When the (10-10) surface of MgCdZnSe3 (space group P63mc) (7.2 Å film) is calculated with HISS (remark: doubtful: it includes the strain energy of another functional's geometry), the E_surf is 0.36 J/m².